Computed values

Calculations on ErOF (space group Pnma) with r2SCAN meta-GGA (remark: 4f levels left out) yield a dE_g/dT near 300 K (fixed lattice, r2SCAN phonons) of -0.884 meV/K.

Calculations on cubic double perovskite NbAlSr2O6 with r2SCAN meta-GGA yield a dE_g/dT near 300 K (fixed lattice, r2SCAN phonons) of -0.380 meV/K.

With r2SCAN meta-GGA, we obtain for AgScS2 (space group P3m1) a dE_g/dT near 300 K (fixed lattice, r2SCAN phonons) of -0.259 meV/K.

Calculations on Al3AsP2 (space group Cmc21) with r2SCAN meta-GGA yield a dE_g/dT near 300 K (fixed lattice, r2SCAN phonons) of -0.353 meV/K.

Calculations on Ruddlesden-Popper Sr2TiO4 (space group I4/mmm) with r2SCAN meta-GGA yield a dE_g/dT near 300 K (fixed lattice, r2SCAN phonons) of -0.206 meV/K.